Calculated properties

Within HSE06 + SOC, holes in LiCa4B3N6 (Im-3m) is found to have a Seebeck coefficient at 600 K (doping 1e+18 per cm³) of 652 μV/K, a Seebeck coefficient at 600 K (doping 1e+19 per cm³) of 454 μV/K, a Seebeck coefficient at 600 K (doping 1e+20 per cm³) of 260 μV/K and a Seebeck coefficient at 600 K (doping 1e+21 per cm³) of 99 μV/K.
Within r2SCAN + SOC, electrons in CaAl12O19 (P63/mmc) is found to have a Seebeck coefficient at 600 K (doping 1e+18 per cm³) of -489 μV/K, a Seebeck coefficient at 600 K (doping 1e+19 per cm³) of -294 μV/K and a Seebeck coefficient at 600 K (doping 1e+20 per cm³) of -119 μV/K.
Holes in SnP3O9 (P312) was studied in HSE06 + SOC (remark: The holes are so heavy that they may hop rather than move in bands, which the calculation assumes), where its Seebeck coefficient at 600 K (doping 1e+18 per cm³) equals 730 μV/K, its Seebeck coefficient at 600 K (doping 1e+19 per cm³) equals 531 μV/K, its Seebeck coefficient at 600 K (doping 1e+20 per cm³) equals 331 μV/K and its Seebeck coefficient at 600 K (doping 1e+21 per cm³) equals 114 μV/K.
Electrons in CsCu3O2 (P-3m1) was studied in r2SCAN + SOC, where its Seebeck coefficient at 600 K (doping 1e+18 per cm³) equals -678 μV/K, its Seebeck coefficient at 600 K (doping 1e+19 per cm³) equals -480 μV/K, its Seebeck coefficient at 600 K (doping 1e+20 per cm³) equals -287 μV/K and its Seebeck coefficient at 600 K (doping 1e+21 per cm³) equals -121 μV/K.
Within HSE06 + SOC, holes in Ca3Ga2O6 (I4/mmm) is found to have a Seebeck coefficient at 600 K (doping 1e+18 per cm³) of 633 μV/K, a Seebeck coefficient at 600 K (doping 1e+19 per cm³) of 435 μV/K, a Seebeck coefficient at 600 K (doping 1e+20 per cm³) of 242 μV/K and a Seebeck coefficient at 600 K (doping 1e+21 per cm³) of 115 μV/K.
Within HSE06 hybrid DFT, holes in DyRh3C (Pm-3m) is found to have a Seebeck coefficient at 600 K (doping 1e+18 per cm³) of -11 μV/K, a Seebeck coefficient at 600 K (doping 1e+19 per cm³) of -11 μV/K, a Seebeck coefficient at 600 K (doping 1e+20 per cm³) of -10 μV/K and a Seebeck coefficient at 600 K (doping 1e+21 per cm³) of 32 μV/K.
Holes in BaY2O4 (Cmcm) was studied in HSE06 + SOC, where its Seebeck coefficient at 600 K (doping 1e+18 per cm³) equals 818 μV/K, its Seebeck coefficient at 600 K (doping 1e+19 per cm³) equals 620 μV/K, its Seebeck coefficient at 600 K (doping 1e+20 per cm³) equals 422 μV/K and its Seebeck coefficient at 600 K (doping 1e+21 per cm³) equals 226 μV/K.
Within r2SCAN + SOC, electrons in Ag2HgSnSeS3 (Cm) (remark: The undoped crystal's own electrons and holes change the coefficient by 10 μV/K or more up to 10¹⁸ per cm³ at 600 K and up to 10¹⁹ at 900 K, and the second set's often at heavier doping and lower temperature too. Those values hang on the gap, and on giving electrons and holes the same relaxation time. r2SCAN usually makes a gap too narrow. HSE06 gives these bands a gap of 0.83 eV) is found to have a Seebeck coefficient at 600 K (doping 1e+18 per cm³) of -156 μV/K, a Seebeck coefficient at 600 K (doping 1e+19 per cm³) of -118 μV/K and a Seebeck coefficient at 600 K (doping 1e+20 per cm³) of -48 μV/K.
Holes in BaAlH5 (Pna2_1) was studied in HSE06 + SOC, where its Seebeck coefficient at 600 K (doping 1e+18 per cm³) equals 604 μV/K, its Seebeck coefficient at 600 K (doping 1e+19 per cm³) equals 407 μV/K, its Seebeck coefficient at 600 K (doping 1e+20 per cm³) equals 216 μV/K and its Seebeck coefficient at 600 K (doping 1e+21 per cm³) equals 68 μV/K.
Holes in SnGe2Si (I-42d) was studied in HSE06 + SOC, where its Seebeck coefficient at 600 K (doping 1e+18 per cm³) equals 524 μV/K, its Seebeck coefficient at 600 K (doping 1e+19 per cm³) equals 330 μV/K, its Seebeck coefficient at 600 K (doping 1e+20 per cm³) equals 163 μV/K and its Seebeck coefficient at 600 K (doping 1e+21 per cm³) equals 60 μV/K.
Holes in DyMoB4 (Pbam) was studied in HSE06 hybrid DFT, where its Seebeck coefficient at 600 K (doping 1e+18 per cm³) equals 184 μV/K, its Seebeck coefficient at 600 K (doping 1e+19 per cm³) equals 415 μV/K, its Seebeck coefficient at 600 K (doping 1e+20 per cm³) equals 237 μV/K and its Seebeck coefficient at 600 K (doping 1e+21 per cm³) equals 65 μV/K.
Holes in Sr3Pt2O6 (C2/c) was studied in HSE06 + SOC (remark: The holes are so heavy that they may hop rather than move in bands, which the calculation assumes), where its Seebeck coefficient at 600 K (doping 1e+18 per cm³) equals 777 μV/K, its Seebeck coefficient at 600 K (doping 1e+19 per cm³) equals 579 μV/K, its Seebeck coefficient at 600 K (doping 1e+20 per cm³) equals 380 μV/K and its Seebeck coefficient at 600 K (doping 1e+21 per cm³) equals 184 μV/K.
Within r2SCAN + SOC, holes in cubic HgTe (F-43m) (remark: The undoped crystal's own electrons and holes change the coefficient by 10 μV/K or more up to 10¹⁹ per cm³ at 300 K, up to 10¹⁹ at 600 K and up to 10²⁰ at 900 K, and the second set's often at heavier doping and lower temperature too. Those values, of which some even have their sign reversed, hang on the gap, and on giving electrons and holes the same relaxation time. r2SCAN can close a real gap. HSE06 gives these bands no gap) is found to have a Seebeck coefficient at 600 K (doping 1e+18 per cm³) of -33 μV/K, a Seebeck coefficient at 600 K (doping 1e+19 per cm³) of 43 μV/K, a Seebeck coefficient at 600 K (doping 1e+20 per cm³) of 138 μV/K and a Seebeck coefficient at 600 K (doping 1e+21 per cm³) of 53 μV/K.
Within r2SCAN + SOC, electrons in In2(CN2)3 (R-3c) is found to have a Seebeck coefficient at 600 K (doping 1e+18 per cm³) of -577 μV/K, a Seebeck coefficient at 600 K (doping 1e+19 per cm³) of -380 μV/K, a Seebeck coefficient at 600 K (doping 1e+20 per cm³) of -192 μV/K and a Seebeck coefficient at 600 K (doping 1e+21 per cm³) of -60 μV/K.
Within HSE06 + SOC, holes in ZnGaAlTeSe3 (P1) is found to have a Seebeck coefficient at 600 K (doping 1e+18 per cm³) of 588 μV/K, a Seebeck coefficient at 600 K (doping 1e+19 per cm³) of 393 μV/K, a Seebeck coefficient at 600 K (doping 1e+20 per cm³) of 219 μV/K and a Seebeck coefficient at 600 K (doping 1e+21 per cm³) of 101 μV/K.
Within HSE06 + SOC, electrons in C4H6AgN3O3S (P-1) is found to have a Seebeck coefficient at 600 K (doping 1e+18 per cm³) of -664 μV/K, a Seebeck coefficient at 600 K (doping 1e+19 per cm³) of -466 μV/K, a Seebeck coefficient at 600 K (doping 1e+20 per cm³) of -269 μV/K and a Seebeck coefficient at 600 K (doping 1e+21 per cm³) of -81 μV/K.